AgCrS2(11-20) slab (R3m), 7.1 Å slab; DFT-PBE; average distance from each atom to its closest neighbor: 2.342 Å; extent of the slab's atomic coordinates along the surface normal: 5.536 Å; minimum interatomic distance: 2.286 Å
ordered Sc0.5Ga0.5N(0 1 0) slab (Pmmn), 9.0 Å slab; DFT-PBE; average distance from each atom to its closest neighbor: 2.152 Å; extent of the slab's atomic coordinates along the surface normal: 6.690 Å; minimum interatomic distance: 2.122 Å
AgCu2Sn(0 0 1) slab (Cmcm), 4.4 Å slab; DFT-PBEsol; average distance from each atom to its closest neighbor: 2.632 Å; extent of the slab's atomic coordinates along the surface normal: 2.618 Å; minimum interatomic distance: 2.553 Å
hcp Al(0001) slab (P63/mmc), 11.7 Å slab; DFT-PBEsol; average distance from each atom to its closest neighbor: 2.844 Å; extent of the slab's atomic coordinates along the surface normal: 9.482 Å; minimum interatomic distance: 2.844 Å